DFT results

With HSE, we obtain for LiMoO₂ [P1̄] an enthalpy of formation of -1.96 eV atom⁻¹.